Computed values

- NiTh2N3 (space group #71): r²SCAN+rVV10 formation energy -1.5 eV/atom
- CaTa2O6 (space group Amm2): DFT-r2SCAN formation energy -3.2 eV/atom
- CaCu3O4 (space group #223): DFT-r2SCAN formation energy -1.4 eV/atom
- ilmenite-type MgGeO3: DFT-HSE06 formation energy -2.2 eV/atom [experimental value: MgGeO3 (phase not stated): formation enthalpy -1208.3 kJ/mol, or -2.5046 eV/atom (298 K)]